{"formula": "Fe1 Se2 Tl1", "sg": "C2/m", "case": "(100)-oriented surface, 10.3 Å thick film", "xc": "PBEsol+DMFT", "remark": "not the ground state", "max. long-lived d moment (PM state) [μ_B]": 1.160, "largest unscreened (instantaneous) d-shell local moment [μ_B]": 2.113, "effective mass enhancement": 2.384}
{"formula": "nickel(II) aluminate (NiAl₂O₄)", "sg": "I4₁/amd", "case": "Se dopant on a Ni site, site fraction 1/4", "xc": "PBEsol+DMFT", "max. long-lived d moment (PM state) [μ_B]": 1.918, "largest unscreened (instantaneous) d-shell local moment [μ_B]": 1.941}
{"formula": "Co4 Fe1 Hf1", "sg": "F4̄3m", "case": "Au dopant on a Co site, site fraction 1/16", "xc": "PBEsol+DMFT", "max. long-lived d moment (PM state) [μ_B]": 2.614, "largest unscreened (instantaneous) d-shell local moment [μ_B]": 2.797}
{"formula": "Ca1 Ni2 O8 P2", "sg": "R3̄", "case": "Sr dopant on a Ca site, site fraction 1/4", "xc": "PBEsol+DMFT", "max. long-lived d moment (PM state) [μ_B]": 1.875, "largest unscreened (instantaneous) d-shell local moment [μ_B]": 1.908}
{"formula": "Mn3 S8 Y3", "sg": "R3̄m", "case": "Ni dopant on a Mn site (4-fold site), site fraction 1/6", "xc": "PBEsol+DMFT", "remark": "not the ground state", "max. long-lived d moment (PM state) [μ_B]": 4.445, "largest unscreened (instantaneous) d-shell local moment [μ_B]": 4.499}
{"formula": "IrCoSi", "sg": "P4/nmm", "xc": "PBEsol+DMFT", "max. long-lived d moment (PM state) [μ_B]": 0.298, "largest unscreened (instantaneous) d-shell local moment [μ_B]": 1.407}
{"formula": "ferrous molybdate (FeMoO₄)", "sg": "F4̄3m", "case": "W dopant on a Mo site, site fraction 1/4", "xc": "PBEsol+DMFT", "max. long-lived d moment (PM state) [μ_B]": 3.762, "largest unscreened (instantaneous) d-shell local moment [μ_B]": 3.802}
{"formula": "In1 Mo1 O4", "sg": "P2₁/c", "case": "(001)-oriented surface, 3.6 Å thick film", "xc": "PBEsol+DMFT", "max. long-lived d moment (PM state) [μ_B]": 0.835, "largest unscreened (instantaneous) d-shell local moment [μ_B]": 1.638}
{"formula": "Fe1 Ga1 Ni6", "sg": "P4/mmm", "xc": "PBEsol+DMFT", "max. long-lived d moment (PM state) [μ_B]": 2.532, "largest unscreened (instantaneous) d-shell local moment [μ_B]": 2.762}
{"formula": "CrIn2Se4", "sg": "Imma", "case": "neutral In-on-Cr antisite, 28-atom cell", "xc": "PBEsol+DMFT", "max. long-lived d moment (PM state) [μ_B]": 4.268, "largest unscreened (instantaneous) d-shell local moment [μ_B]": 4.357}
{"formula": "RuCoRh", "sg": "Pmm2", "xc": "PBEsol+DMFT", "max. long-lived d moment (PM state) [μ_B]": 0.654, "largest unscreened (instantaneous) d-shell local moment [μ_B]": 1.631, "effective mass enhancement": 1.644}
{"formula": "Fe1 Pt1 Sb6", "sg": "C2/m", "xc": "PBEsol+DMFT", "max. long-lived d moment (PM state) [μ_B]": 0.060, "largest unscreened (instantaneous) d-shell local moment [μ_B]": 1.552}
{"formula": "Au2 Nb1 Pd6", "sg": "Immm", "xc": "PBEsol+DMFT", "max. long-lived d moment (PM state) [μ_B]": 0.086, "largest unscreened (instantaneous) d-shell local moment [μ_B]": 1.738, "effective mass enhancement": 1.078}
{"formula": "Fe1 Na1 P1", "sg": "P4/nmm", "case": "(101)-oriented surface, 6.5 Å thick film", "xc": "PBEsol+DMFT", "max. long-lived d moment (PM state) [μ_B]": 1.645, "largest unscreened (instantaneous) d-shell local moment [μ_B]": 2.127}
{"formula": "Cr1 Mn1 Se4", "case": "neutral Mn antisite on the Cr site in a sheet, 36 atoms per supercell", "xc": "PBEsol+DMFT", "max. long-lived d moment (PM state) [μ_B]": 3.080, "largest unscreened (instantaneous) d-shell local moment [μ_B]": 3.324}
{"formula": "C1 Ga1 Mn1 Ti1", "sg": "P6̄m2", "case": "neutral vacant Ti site, 32 atoms per supercell", "xc": "PBEsol+DMFT", "max. long-lived d moment (PM state) [μ_B]": 1.863, "largest unscreened (instantaneous) d-shell local moment [μ_B]": 2.527}
{"formula": "S4 Sn1 V1", "sg": "Imma", "case": "neutral Sn antisite on the vanadium site, 36 atoms per supercell", "xc": "PBEsol+DMFT", "max. long-lived d moment (PM state) [μ_B]": 1.163, "largest unscreened (instantaneous) d-shell local moment [μ_B]": 1.999}
{"formula": "Al3 Fe2 Ru1", "sg": "P4/mmm", "case": "(110)-oriented surface, 4.1 Å thick film", "xc": "PBEsol+DMFT", "max. long-lived d moment (PM state) [μ_B]": 1.773, "largest unscreened (instantaneous) d-shell local moment [μ_B]": 2.285, "effective mass enhancement": 3.592}
{"formula": "Nb2 Ni1 Si2", "sg": "C2/m", "xc": "PBEsol+DMFT", "max. long-lived d moment (PM state) [μ_B]": 0.028, "largest unscreened (instantaneous) d-shell local moment [μ_B]": 1.723, "effective mass enhancement": 1.117}
{"formula": "La2 Ni2 O5", "sg": "C2/c", "xc": "PBEsol+DMFT", "max. long-lived d moment (PM state) [μ_B]": 1.821, "largest unscreened (instantaneous) d-shell local moment [μ_B]": 1.874}
{"formula": "C3 Cr2 Ti2", "sg": "C2/m", "case": "(001)-oriented surface, 4.8 Å thick film", "xc": "PBEsol+DMFT", "remark": "doubtful: the result may owe much to the strain of another method's geometry", "max. long-lived d moment (PM state) [μ_B]": 0.604, "largest unscreened (instantaneous) d-shell local moment [μ_B]": 2.019}
{"formula": "Al3 Ca1 Fe2", "sg": "Cmcm", "case": "neutral vacant Ca site, 24 atoms per supercell", "xc": "PBEsol+DMFT", "max. long-lived d moment (PM state) [μ_B]": 0.962, "largest unscreened (instantaneous) d-shell local moment [μ_B]": 1.910}
{"formula": "Ca5MnP4", "sg": "Cm", "xc": "PBEsol+DMFT", "remark": "not the ground state", "max. long-lived d moment (PM state) [μ_B]": 4.638, "largest unscreened (instantaneous) d-shell local moment [μ_B]": 4.680}
{"formula": "Al1 Rh4", "sg": "I4/m", "xc": "PBEsol+DMFT", "max. long-lived d moment (PM state) [μ_B]": 0.111, "largest unscreened (instantaneous) d-shell local moment [μ_B]": 1.269, "effective mass enhancement": 1.206}
{"formula": "Cr1 Ru2 Sn1", "sg": "R3̄m", "case": "Cd dopant on a Sn site, site fraction 1/8", "xc": "PBEsol+DMFT", "max. long-lived d moment (PM state) [μ_B]": 2.629, "largest unscreened (instantaneous) d-shell local moment [μ_B]": 3.044}
{"formula": "Cu2 Mn1 Pt1", "sg": "I4/mmm", "xc": "PBEsol+DMFT", "max. long-lived d moment (PM state) [μ_B]": 3.788, "largest unscreened (instantaneous) d-shell local moment [μ_B]": 3.901}
{"formula": "Mg1 Mn2 Rh3", "sg": "P4/mmm", "xc": "PBEsol+DMFT", "max. long-lived d moment (PM state) [μ_B]": 3.789, "largest unscreened (instantaneous) d-shell local moment [μ_B]": 3.923}
{"formula": "Ti2CF2", "case": "sheet", "xc": "PBEsol+DMFT", "max. long-lived d moment (PM state) [μ_B]": 0.114, "largest unscreened (instantaneous) d-shell local moment [μ_B]": 1.473}
{"formula": "O1 Sc2 Sn2 Ti2", "sg": "I4/mmm", "xc": "PBEsol+DMFT", "max. long-lived d moment (PM state) [μ_B]": 0.348, "largest unscreened (instantaneous) d-shell local moment [μ_B]": 1.654}
{"formula": "Cr1 Nb1 Pt6", "sg": "P4/mmm", "case": "Fe dopant on a Cr site, site fraction 1/4", "xc": "PBEsol+DMFT", "max. long-lived d moment (PM state) [μ_B]": 4.051, "largest unscreened (instantaneous) d-shell local moment [μ_B]": 4.183}
{"formula": "B2 C2 Fe1 Mn3", "sg": "Pm", "xc": "PBEsol+DMFT", "max. long-lived d moment (PM state) [μ_B]": 1.972, "largest unscreened (instantaneous) d-shell local moment [μ_B]": 2.689}
{"formula": "Mo6 Nb1", "sg": "R3̄m", "xc": "PBEsol+DMFT", "max. long-lived d moment (PM state) [μ_B]": 0.084, "largest unscreened (instantaneous) d-shell local moment [μ_B]": 1.759, "effective mass enhancement": 1.096}